Task: estimate the DFT (PBEsol) result for BaCoGe(101) surface (P4/nmm) (14.8 Å film).
Answer: magnetic moment 0.03 μ_B/atom

Task: estimate the hybrid DFT (HSE06) result for LiBaP (P63/mmc).
Answer: computed energy band gap 1.71 eV

Q: What does DFT (PBEsol) give for Cu2HfSe2Te(110) surface (C2/m) (3.8 Å film)?
A: The computed energy band gap is 0.90 eV.

Q: What does MACE-MPA-0 (machine-learned potential) give for phosphorus on the germanium site in chalcopyrite magnesium germanium arsenide (1 in 8)?
A: The substitution energy E_sub is 0.74 eV.

Task: estimate the DFT (PBEsol) result for Mo3Ge2Si4(101) surface (I4/mmm) (9.6 Å film).
Answer: vacuum work function 4.75 eV

Q: What does TM give for a sheet of ZrTeSe4 (C2/m) (1 layer)?
A: The computed energy band gap is 1.05 eV.

Task: estimate the rev-vdW-DF2 result for ordered W2SnTe3.5S0.5Se2 (P1).
Answer: average volume per atom 25.8 Å³ per atom

Q: What does DFT (PBEsol) give for BaCaZnP2(100) surface (Cmc21) (8.3 Å film)?
A: The surface energy γ is 0.94 J m⁻².

Q: What does hybrid DFT (HSE06) give for the (110) surface of TaMo (P4mm) (6.8 Å film)?
A: The D(E) averaged from about 0.2 eV below to about 0.2 eV above E_F is 0.885 states/eV per atom.

Q: What does DFT (PBEsol) give for tin on the antimony site in ordered InAs0.2Sb0.8 (I-4) (1 in 12) (remark: doubtful)?
A: The substitution energy E_sub is 0.73 eV.

Q: What does PBEsol+D3 give for lutetium pyrosilicate (Lu2Si2O7) (P21/c)?
A: The m_e* is 0.45 m₀.

Task: estimate the DFT (PBEsol) result for silver on the gold site in SrAu2Ga (P63/mmc) (1 in 16).
Answer: D(E) averaged from about 0.4 eV below to about 0.4 eV above E_F 0.468 states/eV per atom